Calculated properties

We ran rev-vdW-DF2 on scission of surface-bound Ti(CH₃)₂ into surface-bound Ti(CH₃) and CH₃ on the N/Ti termination of TiN(100) (remark: this method missed its lab check) and found that its barrier height from the adsorbed reactant to the transition state is 1.59 eV.
When the reaction Cu(iPr-amd)* → Cu(CH3CH(CH2)NC(CH3)NCH(CH3)CH3)* + H* on Al-terminated θ-CuAl2(001) precovered with 15.9 Al per nm² (1.83 nm² cell, iPr-amd: N,N'-diisopropylacetamidinate) is calculated with RPBE//rev-vdW-DF2, the barrier height from the adsorbed reactant to the transition state is 2.11 eV and the transition-state energy relative to the gas-phase reactant is -1.04 eV.
We ran optB88-vdW//rev-vdW-DF2 on the reaction CHC* → C2* + H* on Ru/Si-terminated CsCl-type RuSi(110) (remark: the same calculation in rev-vdW-DF2 missed its lab check; the surface itself rearranges) and found that its barrier height from the adsorbed reactant to the transition state is 1.40 eV.
We ran RPBE//rev-vdW-DF2 on cleavage of SiH₂CH₃* into CH₃* and SiH₂* on PtSi(011) terminated by Si (axis convention b < a < c) and found that its barrier height from the adsorbed reactant to the transition state is 1.37 eV.
When the reaction CH3NCH* → CH3NC* + H* on Co/Si-terminated CoSi(100) is calculated with rev-vdW-DF2 (remark: this method missed its lab check), the barrier height from the adsorbed reactant to the transition state is 0.97 eV.
When the reaction Ru(cyclo[C(CH(CH3)2)CHCHC(CH2)CHCH])* → Ru* + cyclo[C(CH(CH3)2)CHCHC(CH2)CHCH]* on Ru(0001) is calculated with RPBE//rev-vdW-DF2, the barrier height from the adsorbed reactant to the transition state is 0.37 eV.
We ran optB88-vdW//rev-vdW-DF2 on COOH* dissociation to CO₂* + H* on the NiAl(110) surface exposing both Al and Ni (remark: the same calculation in rev-vdW-DF2 missed its lab check) and found that its barrier height from the adsorbed reactant to the transition state is 0.96 eV.
When *SiCl₄ → *SiCl₃ + *Cl on Mo₃Si(110) (Si-terminated) is calculated with r2SCAN+rVV10//rev-vdW-DF2 (remark: the same calculation in rev-vdW-DF2 missed its lab check; DFT didn't follow the whole path), the barrier height from the adsorbed reactant to the transition state is 0.35 eV and the transition-state energy relative to the gas-phase reactant is -0.12 eV.
We ran r2SCAN+rVV10//rev-vdW-DF2 on the loss of O from cyclo[CH(O)CHCHCHCHCH](a) to yield C₆H₆(a) + O(a) on Mo(321) (remark: the same calculation in rev-vdW-DF2 missed its lab check) and found that its barrier height from the adsorbed reactant to the transition state is 0.25 eV.
We ran RPBE//rev-vdW-DF2 on the reaction C2H6* → C2H5* + H* on Al-terminated RuAl(100) and found that its barrier height from the adsorbed reactant to the transition state is 1.71 eV and its transition-state energy relative to the gas-phase reactant is 1.79 eV.
When the reaction Ta(N(CH3)2)3(NH2)* → Ta(N(CH3)2)2(NH2)* + N(CH3)2* on N-terminated ε-TaN(10-11) is calculated with r2SCAN+rVV10//rev-vdW-DF2 (remark: the same calculation in rev-vdW-DF2 missed its lab check), the barrier height from the adsorbed reactant to the transition state is 0.70 eV.
When CCN* dissociation to C2* + N* on the NiSi(111) surface exposing both Ni and Si is calculated with rev-vdW-DF2 (remark: this method missed its lab check), the barrier height from the adsorbed reactant to the transition state is 1.67 eV.
When H-H bond scission in adsorbed H₂ to give 2 H* on Ir(111) precovered by 23.3 B nm⁻² (surface cell area 1.03 nm²) is calculated with r2SCAN+rVV10//rev-vdW-DF2 (remark: the same calculation in rev-vdW-DF2 missed its lab check on clean surfaces' barriers; the search may have missed a lower arrangement of the layer), the barrier height from the adsorbed reactant to the transition state is 0.27 eV, the reverse barrier referenced to the products adsorbed separately is 1.62 eV and the transition-state energy relative to the gas-phase reactant is 0.18 eV.
When the reaction C2H5* → CH3CH* + H* on Rh(111) is calculated with r2SCAN+rVV10//rev-vdW-DF2 (remark: the same calculation in rev-vdW-DF2 missed its lab check; the slab's lower magnetic state isn't used), the barrier height from the adsorbed reactant to the transition state is 0.25 eV.
When TiBr* dissociation to Ti* + Br* over the Si-terminated C54-TiSi₂(111) slab is calculated with optB88-vdW//rev-vdW-DF2 (remark: the same calculation in rev-vdW-DF2 missed its lab check; the top lies below the separated reactants or products), the barrier height from the adsorbed reactant to the transition state is 0.99 eV.
When the splitting of SiICH₂CHCH₂* into CH₂CHCH₂* and SiI* on the CoSi₂(111) surface with silicon as the outermost layer is calculated with r2SCAN+rVV10//rev-vdW-DF2 (remark: the same calculation in rev-vdW-DF2 missed its lab check), the barrier height from the adsorbed reactant to the transition state is 1.32 eV.